| formula | case | theory | remark | result |
|---|---|---|---|---|
| vapor-phase conversion of SiH3N(CH3)2 and CH3 into SiH2N(CH3)2 and CH4 by an abstraction mechanism | - | transition-state theory with Eckart tunneling on ωB97M-V//ωB97X-D3(BJ) | - | log10 k at 100 °C (high-pressure limit, k in cm³ molecule⁻¹ s⁻¹) -16.8; log10 k at 200 °C (high-pressure limit, k in cm³ molecule⁻¹ s⁻¹) -15.9; log10 k at 300 °C (high-pressure limit, k in cm³ molecule⁻¹ s⁻¹) -15.3; log10 k at 400 °C (high-pressure limit, k in cm³ molecule⁻¹ s⁻¹) -14.8 |
| exchange reaction Nb(CH3)3Cl2(g) + SiH2Cl2(g) → Nb(CH3)2Cl3(g) + SiH2ClCH3(g) | - | transition-state theory with Eckart tunneling on r2SCAN-D4//ωB97X-D3(BJ) | not checked against measurements | log10 k at 100 °C (high-pressure limit, k in cm³ molecule⁻¹ s⁻¹) -36.3; log10 k at 200 °C (high-pressure limit, k in cm³ molecule⁻¹ s⁻¹) -31.9; log10 k at 300 °C (high-pressure limit, k in cm³ molecule⁻¹ s⁻¹) -28.9; log10 k at 400 °C (high-pressure limit, k in cm³ molecule⁻¹ s⁻¹) -26.9 |
| the gas-phase silylation SnCl2 + Si2H6 → Sn(SiH3)Cl + SiH3Cl | - | transition-state theory with Eckart tunneling on CCSD(T)//ωB97X-D3(BJ) | not checked against measurements; its basis overbinds saddles with such heavy atoms, so the barrier is probably too low | log10 k at 100 °C (high-pressure limit, k in cm³ molecule⁻¹ s⁻¹) -31.9; log10 k at 200 °C (high-pressure limit, k in cm³ molecule⁻¹ s⁻¹) -28.2; log10 k at 300 °C (high-pressure limit, k in cm³ molecule⁻¹ s⁻¹) -25.8; log10 k at 400 °C (high-pressure limit, k in cm³ molecule⁻¹ s⁻¹) -24.0 |
| protonolysis reaction SiH2Cl2(g) + HCOOH(g) → SiH2ClOCHO(g) + HCl(g) | - | transition-state theory with Eckart tunneling on r2SCAN-D4//ωB97X-D3(BJ) | the same calculation in ωB97M-V missed its lab check on rates | log10 k at 100 °C (high-pressure limit, k in cm³ molecule⁻¹ s⁻¹) -22.9; log10 k at 200 °C (high-pressure limit, k in cm³ molecule⁻¹ s⁻¹) -21.2; log10 k at 300 °C (high-pressure limit, k in cm³ molecule⁻¹ s⁻¹) -20.0; log10 k at 400 °C (high-pressure limit, k in cm³ molecule⁻¹ s⁻¹) -19.2 |
| the gas-phase protolysis Al(CH3)2Cl + CH3OH → Al(CH3O)(CH3)Cl + CH4 | - | transition-state theory with Eckart tunneling on PBE0-D3(BJ)//ωB97X-D3(BJ) | the same calculation in ωB97M-V missed its lab check on rates; overstated, as the saddle lies below the reactants | log10 k at 100 °C (high-pressure limit, k in cm³ molecule⁻¹ s⁻¹) -10.9; log10 k at 200 °C (high-pressure limit, k in cm³ molecule⁻¹ s⁻¹) -11.6; log10 k at 300 °C (high-pressure limit, k in cm³ molecule⁻¹ s⁻¹) -12.0; log10 k at 400 °C (high-pressure limit, k in cm³ molecule⁻¹ s⁻¹) -12.3 |
| gas-phase abstraction Rh(acac)(cod) + H → Rh(CH3C(O)CHC(CH2)O)(cod) + H2 | acac: acetylacetonate, cod: 1,5-cyclooctadiene | transition-state theory with Eckart tunneling on PBE0-D3(BJ)//ωB97X-D3(BJ) | not checked against measurements | log10 k at 100 °C (high-pressure limit, k in cm³ molecule⁻¹ s⁻¹) -12.8; log10 k at 200 °C (high-pressure limit, k in cm³ molecule⁻¹ s⁻¹) -12.4; log10 k at 300 °C (high-pressure limit, k in cm³ molecule⁻¹ s⁻¹) -12.1; log10 k at 400 °C (high-pressure limit, k in cm³ molecule⁻¹ s⁻¹) -11.8 |
| homogeneous gas reaction MoO2Cl2 + SiH4 → Mo(SiH3O)(OH)Cl2 (addition route) | - | transition-state theory with Eckart tunneling on PW6B95-D3(BJ)//ωB97X-D3(BJ) | not checked against measurements; needs a change of spin, so may be far slower; may be far slower at low pressure; a path in another spin may be far faster | log₁₀ k_∞ at 100 °C (singlet PES, k_∞ in cm³ molec⁻¹ s⁻¹) -35.5; log₁₀ k_∞ at 200 °C (singlet PES, k_∞ in cm³ molec⁻¹ s⁻¹) -31.0; log₁₀ k_∞ at 300 °C (singlet PES, k_∞ in cm³ molec⁻¹ s⁻¹) -28.0; log₁₀ k_∞ at 400 °C (singlet PES, k_∞ in cm³ molec⁻¹ s⁻¹) -25.8 |
| the gas-phase oxidative addition RhCl(PF3) + NH3 → RhH(NH2)Cl(PF3) | - | transition-state theory with Eckart tunneling on ωB97M-V//ωB97X-D3(BJ) | this method missed its lab check on rates; needs a change of spin, so may be far slower; may be far slower at low pressure | log₁₀ k_∞ at 100 °C (singlet PES, k_∞ in cm³ molec⁻¹ s⁻¹) -16.8; log₁₀ k_∞ at 200 °C (singlet PES, k_∞ in cm³ molec⁻¹ s⁻¹) -16.2; log₁₀ k_∞ at 300 °C (singlet PES, k_∞ in cm³ molec⁻¹ s⁻¹) -15.7; log₁₀ k_∞ at 400 °C (singlet PES, k_∞ in cm³ molec⁻¹ s⁻¹) -15.3 |
| gas-phase ligand exchange Ir(MeCp)(chd) + AlCl3 → Ir(chd)Cl + Al(MeCp)Cl2 | chd: 1,3-cyclohexadiene | transition-state theory with Eckart tunneling on PW6B95-D3(BJ)//ωB97X-D3(BJ) | not checked against measurements; in ωB97M-V at 300 °C it's limited by the products' separation, so only an upper bound | log10 k at 100 °C (high-pressure limit, k in cm³ molecule⁻¹ s⁻¹) -27.6; log10 k at 200 °C (high-pressure limit, k in cm³ molecule⁻¹ s⁻¹) -23.4; log10 k at 300 °C (high-pressure limit, k in cm³ molecule⁻¹ s⁻¹) -20.8; log10 k at 400 °C (high-pressure limit, k in cm³ molecule⁻¹ s⁻¹) -18.9 |
| gas-phase silyl group transfer between CuI and Si2H6 producing Cu(SiH3) and SiH3I | - | transition-state theory with Eckart tunneling on PBE0-D3(BJ)//ωB97X-D3(BJ) | not checked against measurements; overstated, as the saddle lies below the reactants | log10 k at 100 °C (high-pressure limit, k in cm³ molecule⁻¹ s⁻¹) -13.2; log10 k at 200 °C (high-pressure limit, k in cm³ molecule⁻¹ s⁻¹) -12.6; log10 k at 300 °C (high-pressure limit, k in cm³ molecule⁻¹ s⁻¹) -12.5; log10 k at 400 °C (high-pressure limit, k in cm³ molecule⁻¹ s⁻¹) -12.5 |
| the gas-phase abstraction Zn(CH3)2 + CH3 → Zn(CH2)(CH3) + CH4 | - | transition-state theory with Eckart tunneling on PW6B95-D3(BJ)//ωB97X-D3(BJ) | - | log10 k at 100 °C (high-pressure limit, k in cm³ molecule⁻¹ s⁻¹) -17.4; log10 k at 200 °C (high-pressure limit, k in cm³ molecule⁻¹ s⁻¹) -16.4; log10 k at 300 °C (high-pressure limit, k in cm³ molecule⁻¹ s⁻¹) -15.7; log10 k at 400 °C (high-pressure limit, k in cm³ molecule⁻¹ s⁻¹) -15.1 |
| gas-phase silyl group transfer between TiI4 and Si2H6 producing Ti(SiH3)I3 and SiH3I | - | transition-state theory with Eckart tunneling on CCSD(T)//ωB97X-D3(BJ) | not checked against measurements; its basis overbinds saddles with such heavy atoms, so the barrier is probably too low | log10 k at 100 °C (high-pressure limit, k in cm³ molecule⁻¹ s⁻¹) -37.2; log10 k at 200 °C (high-pressure limit, k in cm³ molecule⁻¹ s⁻¹) -32.3; log10 k at 300 °C (high-pressure limit, k in cm³ molecule⁻¹ s⁻¹) -29.1; log10 k at 400 °C (high-pressure limit, k in cm³ molecule⁻¹ s⁻¹) -26.9 |